GGA-PBEsol gives Fe2Mn3Pt2Ni (Pmm2) (-1.5% biaxial strain in the (001) plane) a net magnetization of 1.62 Bohr magnetons per atom.